Calculated properties

MgCdS2 (space group R-3m) was studied in r²SCAN+rVV10, where its density ρ equals 4.43 g/cm^3 and its cohesive energy Ec equals 3.53 eV/atom.
Within DFT (r2SCAN), Ba3SnO4 (space group Pnma) is found to have a density ρ of 5.78 g/cm^3, a formation energy ΔEcp relative to the most competing phases of 64 meV per atom and a cohesive energy Ec of 5.05 eV/atom.
Within DFT (r2SCAN), Y5PdSe4 (space group C2/m) is found to have a density ρ of 5.94 g/cm^3, a formation energy ΔEcp relative to the most competing phases of 16 meV per atom, a cohesive energy Ec of 5.28 eV/atom and a density of states at the Fermi level of 0.50 per eV per atom.
Within r²SCAN+rVV10, AgCdInSe3 (space group I-42d) is found to have a density ρ of 5.69 g/cm^3, a formation energy ΔEcp relative to the most competing phases of 3 meV per atom and a cohesive energy Ec of 3.11 eV/atom.